First-principles data

r²SCAN+D3(BJ) run on 1T-hafnium(IV) sulfide in P-3m1, under +3% shear between [1-100] and [11-20] finished: lowest optical-branch frequency at the BZ center (negative for an imaginary mode) = 152.5 cm-1, lattice thermal conductivity at 300 K, averaged over x, y and z = 13.38 W/m·K, 300 K lattice thermal conductivity (LTC) transverse to the c axis = 18.61 W/m·K, mean phonon thermal conductivity κph at 300 K, excluding phonon-isotope scattering = 13.47 W/m·K
PET-MAD-S 1.6 (machine-learned potential) run on monoclinic Mg2CdSc6In3 in C2/m, biaxially strained by +1.2% in the (100) plane finished: lowest optical-branch frequency at the BZ center (negative for an imaginary mode) = 43.17 cm-1
PBEsol run on orthorhombic ZrNbW2N4 in Pmm2 finished: lowest optical-branch frequency at the BZ center (negative for an imaginary mode) = 144.4 cm-1, dimensionless electron–phonon coupling λel-ph = 0.339, 300 K electron mean free path = 6.397 nm
PBEsol run on cubic Cr3Ge in Pm-3n, under biaxial strain of -4.5% in the (111) plane, other dimensions fixed finished: lowest optical-branch frequency at the BZ center (negative for an imaginary mode) = 184.1 cm-1
PET-MAD-S 1.6 (machine-learned potential) run on cubic Tl2NaIrF6 in Fm-3m finished: lowest optical-branch frequency at the BZ center (negative for an imaginary mode) = 48.18 cm-1
PBEsol run on RuAl2 in Fddd, -2% biaxial strain in the (001) plane finished: lowest optical-branch frequency at the BZ center (negative for an imaginary mode) = 138.5 cm-1
PBEsol run on ScZr3 in Pmm2 finished: lowest optical-branch frequency at the BZ center (negative for an imaginary mode) = 82.03 cm-1, dimensionless electron–phonon coupling λel-ph = 0.374, 300 K electron mean free path = 4.936 nm
r2SCAN run on orthorhombic La3CuGe3 in Imm2 finished: lowest optical-branch frequency at the BZ center (negative for an imaginary mode) = 54.13 cm-1
HSE06 run on orthorhombic ordered In0.75Al0.25P0.75Sb0.25 in Pmm2, fixed In3AlAs3Sb cell finished: lowest optical-branch frequency at the BZ center (negative for an imaginary mode) = 65.50 cm-1
HSE06 run on cubic Pd3In in Pm-3m finished: lowest optical-branch frequency at the BZ center (negative for an imaginary mode) = 117.9 cm-1
r2SCAN run on cubic manganese disilicide in Fm-3m finished: lowest optical-branch frequency at the BZ center (negative for an imaginary mode) = 285.7 cm-1
r²SCAN+D3(BJ) run on monoclinic ordered Hf0.5Zr0.5SSe in Cm, uniaxially strained by +1% along [010] finished: lowest optical-branch frequency at the BZ center (negative for an imaginary mode) = 62.49 cm-1
r2SCAN run on tetragonal NbVAu2 in P4/mmm, biaxially strained by +0.75% in the (110) plane finished: lowest optical-branch frequency at the BZ center (negative for an imaginary mode) = 74.45 cm-1
PBEsol run on CGe2Si5 in Pmm2 finished: lowest optical-branch frequency at the BZ center (negative for an imaginary mode) = 76.32 cm-1
Stillinger-Weber (force field) run on Cd2Zn3SSe4 in R3m, -1.5% biaxial strain in the (11-20) plane finished: lowest optical-branch frequency at the BZ center (negative for an imaginary mode) = 40.96 cm-1
EAM (force field) run on tetragonal Pt3Ni2Au in P4/mmm, external pressure of 10 GPa finished: lowest optical-branch frequency at the BZ center (negative for an imaginary mode) = 61.82 cm-1